Q: What does PBE0-D3(BJ)//ωB97X-D3(BJ) give for the gas-phase dissociative ionization e⁻ + GaCl2(OMe) → GaCl2⁺ + OCH3 + 2 e⁻ (remark: not checked against measurements)?
A: The reaction threshold energy from thermochemistry at 0 K is 11.59 eV.

Task: estimate the scalar-relativistic r2SCAN result for a pair of neutral K and Tc atoms in vacuum (lowest electronic state found, spin-unrestricted).
Answer: difference between the numbers of majority- and minority-spin electrons at 0.6 Å 0.00, difference between the numbers of majority- and minority-spin electrons at 0.7 Å 0.00, difference between the numbers of majority- and minority-spin electrons at 0.8 Å 0.00, difference between the numbers of majority- and minority-spin electrons at 0.9 Å 0.00, difference between the numbers of majority- and minority-spin electrons at 1 Å 2 and difference between the numbers of majority- and minority-spin electrons at 1.1 Å 2

Task: estimate the RPBE//rev-vdW-DF2 result for the surface reaction CH3OH_ads → CH3O_ads + H_ads on Rh(111) with 3.0 × 10¹⁴ cm⁻² of preadsorbed CH2CHCH2 (1.01 nm² cell).
Answer: reverse activation barrier from the separately adsorbed products 0.71 eV

Q: What does B3LYP-D4/C-PCM give for aqueous Si(OSiH3)(OH)2-Cl (before any attack on the bond shown by the dash)?
A: The Si(central)–Cl(leaving) bond length is 2.074 angstrom.

Task: estimate the r2SCAN meta-GGA result for an O atom (bonded to 1 In and 3 Zn; 3.45 Å from the defect) at interstitial H (charge -1; as a hydroxyl; nearest metals In at 2.5 Å, Zn at 2.7 Å, Zn at 2.7 Å, Zn at 2.7 Å and Zn at 2.7 Å) in non-crystalline In–Ga–Zn oxide with [In]:[Ga]:[Zn] = 1:1:4 (remark: such values missed their lab check; a learned potential made the glass; metals trap two of the electrons, and in HSE06 such forms are almost never as stable as charge +1; includes a lasting rearrangement of the glass).
Answer: ¹⁷O QCC (C_Q) -2.65 MHz and quadrupolar asymmetry parameter ηQ 0.80

Q: What does transition-state theory on optB88-vdW//r2SCAN+rVV10 give for the reaction Hf(NMe2)4 → C8H23HfN4* + H* (by C-H scission; Hf(NMe2)4 = tetrakis(dimethylamido)hafnium) at a full inhibitor layer of (dimethylamino)trimethylsilane (bound by SiMe3(NMe2) → SiC5H14N* + ½ H2; 1.8 per nm²), less one molecule per cell, on clean Pt(111) surface (1.67 nm² cell, gas at 10 Pa) (remark: not checked against measurements; assumes that the H is carried off; with estimated vibrations)?
A: The log10(net TOF / s⁻¹) at 150 °C, without competing reactions is 4.0, the log10(net TOF / s⁻¹) at 250 °C, without competing reactions is 4.1 and the log10(net TOF / s⁻¹) at 350 °C, without competing reactions is 4.0.

Task: estimate the r2SCAN meta-GGA result for wurtzite AlN doped with 16.7% La on the cation sites ((0001) film at +1% biaxial strain, one quasi-random Al40La8N48 cell) (remark: not checked against measurements).
Answer: √(C33^D/ρ) 8.65 km s⁻¹

Task: estimate the r2SCAN-D4//ωB97X-D3(BJ) result for the gas-phase dissociative electron attachment e⁻ + SnMe2I → SnMe2⁻ + I (remark: not checked against measurements).
Answer: reaction threshold energy from thermochemistry at 0 K 1.14 eV

Q: What does PBEsol ΔSCF on HSE06 geometries give for a C atom (bonded to 1 H at 1.08 Å and 3 Si at 1.86 to 1.88 Å; bonded to the added H; 3.9 Å into the 4H-SiC from the interface at the Si face (0001) of 4H-SiC) (the higher in binding energy of 2 such) at a Si vacancy with added 4 H (charge 0; 3.2 Å into the 4H-SiC from the interface at the Si face (0001) of 4H-SiC) in a stack of SiO2/4H-SiC structure with polar interfaces (remark: atoms' shifts narrowly missed their lab check; one small model of the interface)?
A: The shift in the carbon 1s core-electron binding energy from its mean inside the pristine 4H-SiC is 0.04 eV, the initial-state C 1s CLS vs. the mean line of the defect-free 4H-SiC interior is -0.21 eV and the C 1s CLS, final-state part (ref. mean line inside defect-free 4H-SiC) is 0.25 eV.

Q: What does rev-vdW-DF2 give for interstitially dissolved H in the subsurface region of IrAl(110) terminated by Al and Ir (the most weakly bound atom of an adsorbed layer of 9.8 H atoms/nm² (5 per cell), with the others left on the surface, most stable site 2.15 to 4.3 Å deep)?
A: The frequency ν of the softest of the three localized H modes with the host held fixed is 760 cm-1, the frequency ν of the second stiffest of the three localized H modes with the host held fixed is 932 cm-1 and the H vibrational frequency (highest of three modes, frozen lattice) is 1911 cm-1.

Q: What does LAK + Boltzmann transport with a constant mean free path give for NbSiAs (space group P4/nmm) (r2SCAN structure) (remark: not checked against measurements)?
A: The Δρ⊥/ρ0 (orbital, averaged over three axes, Bλ = 100 T·nm) is 5.7 %, the Δρ⊥/ρ0 (orbital, averaged over three axes, Bλ = 1000 T·nm) is 150 %, the orbital magnetoresistance with field parallel to current (average of three axes, B times mean free path = 100 T nm) is 2.4 % and the orbital magnetoresistance with field parallel to current (average of three axes, B times mean free path = 1000 T nm) is 27 %.

Q: What does scalar-relativistic r2SCAN give for an isolated pair of neutral C and Al atoms (lowest electronic state found, positive if the Al end is positive)?
A: The dipole moment at R = 1.3 Å is 2.17 D, the dipole moment at R = 1.4 Å is 2.43 D, the dipole moment at R = 1.5 Å is 2.65 D and the dipole moment at R = 1.6 Å is 0.69 D.

Task: estimate the ωB97M-V/SMD//B3LYP-D4 result for the second intermediate in the aqueous cleavage of the Hf-O bond of Hf(OH)3-OY(OH)2(H2O) (a cluster model of doped or mixed HfO2) by HF2⁻ (3 further explicit waters, etchant at 1 mol/L, a path on which the metal first binds the new group; at this point: with the bond whole and a new group other than water on the metal).
Answer: Hf(central)–O(leaving) Wiberg index 0.23, IAO-derived charge of the hafnium center 1.73 e, partial charge on the leaving oxygen from intrinsic atomic orbital analysis -0.69 e and bond order (Wiberg) of the new Hf–F linkage 0.60

Task: estimate the r2SCAN+rVV10 result for HCl adsorbed on silicon (100)-(2×1) terminated with one F per dimer atom (coverage 0.85 per nm², intact) (remark: not checked against measurements).
Answer: adsorbate binding energy Eb (more negative = stronger binding) -0.24 eV

Task: estimate the optB88-vdW//rev-vdW-DF2 result for BHCl2/Mo(110) (remark: the same calculation in rev-vdW-DF2 missed its lab check).
Answer: adsorption energy ΔE_ads (exothermic negative) -2.32 eV and formation energy relative to HCl(g), BH3(g) and H2(g) -4.10 eV

Q: What does r2SCAN meta-GGA give for an O atom (bonded to 2 In and 2 Zn at 1.96 to 2.25 Å) in amorphous InGaZnO4 (defect-free, quenched sample 8) (remark: such values missed their lab check; a learned potential made the glass)?
A: The ¹⁷O QCC (C_Q) is 1.29 MHz and the quadrupolar asymmetry parameter ηQ is 0.30.